DFT results

[rev-vdW-DF2//r2SCAN+rVV10] OH-terminated amorphous SiO2 (4.1 OH/nm²), reaction O-H* + (O)2InMe* → (O)3In* + CH4 (later ligand exchange; following O-H* + InMe3 → O-InMe2* + CH4 and then O-H* + O-InMe2* → (O)2InMe* + CH4; the grafted In is bonded to two O of the surface), cell cross-section 1.45 nm² parallel to the surface (remark: r2SCAN+rVV10 missed its lab check on barriers; may be largely strain; one patch of a glass that a learned potential made): Ea,fwd, largest local-minimum-to-saddle rise = 1.43 eV
[HSE06] diamond-cubic germanium in Fd-3m, As–vacancy pair (E center) (As_Ge–V_Ge), net magnetization 1 μB (q = -2), 0 μB (q = -3) (remark: less sure for a partly filled level; such values missed their lab check): photoluminescence linewidth at 0 K for recombination of a conduction-band electron with the defect in charge state -2 = 0.07 eV, emission FWHM at 0 K for hole capture in charge state -3 = 0.05 eV
[r2SCAN on r2SCAN+rVV10 geometries] amorphous InGaZnO4 surface at a coverage of 6.9 OH per nm², surface Ga atom (bonded to 4 O, and to N of the adsorbate; 1.0 Å below the adsorbate-free surface's top heavy atom) beside the adsorbed product of the step O-Hf(NMe2)3* + H2O → O-Hf(NMe2)2(OH)* + HNMe2 (earlier: Hf(NMe2)4 binds at O-H and loses NMe2 as HNMe2), θ = 0.86 nm⁻² (remark: one small patch, and a learned potential made the glass; the surface is metastable, as it has a lower form; the product may have lower forms): Q_Bader of Ga (ground state) = 1.88 e, Bader charge on Ga in the core-hole state, including the charge of the hole = 2.25 e
[B3LYP-D4/C-PCM] the fourth transition state in the aqueous cleavage of the Si-Ge bond of SiH2(GeH3)-GeH3 (a cluster model of SiGe) by F⁻, 2 further explicit waters, etchant at 1 mol/L, associative path; at this point: H transfer: interatomic distance r(Si-Ge) for the bond to the departing group = 4.247 angstrom, magnitude of the imaginary frequency ν‡ = 1248 cm^-1
[HSE06] H interstitial in amorphous Sn-Zn-O (Sn:Zn = 1:2), sample-averaged, Fermi level at the conduction band minimum (n-type limit), ½H2 reference (remark: a learned potential made the glass; the activation energy is too high, to judge by measurements on In-Ga-Zn oxides): formation plus migration energy for long-range diffusion, from the lowest-energy site, charge state +1 = 0.15 eV
[ωB97M-V//ωB97X-D3(BJ)] gaseous Hf(CF3)(OMe)3, name: trimethoxo(trifluoromethyl)hafnium (remark: not checked against measurements; probably too low, as the hole spreads too widely): IP_vert = 10.22 eV
[PBEsol] β-Si3N4(10-10) with surface densities of 4.5 nm⁻² for NH2 and 4.5 nm⁻² for NH, band of the Si-N stretch of NH2 bonded to Hf and Si (mixed with the wag of NH2 bonded to Si; 2 modes per cell) at the reacting site after the step N-H* + Hf(NMe2)4 → N-Hf(NMe2)3* + HNMe2, cell covering 1.3 square nanometres (remark: not checked against measurements; the product may have lower forms): infrared band strength per cell for out-of-plane polarisation = 42 km/mol
[PBEsol on HSE06 geometries] m-zirconia, Zr-site Ta neighboring a H interstitial defect (Ta_Zr–H_i), charge -1, spin 1/2, about C1 symmetry, nucleus: Zr with 7 O at 2.07 to 2.26 Å, 3.53 Å from the atom with the most spin (remark: hardly checked against measurements for such a metal; the isotropic part is numerically unsure by about 3 MHz; the isotropic part lacks core polarization): ⁹¹Zr isotropic hyperfine coupling constant = -6.42 MHz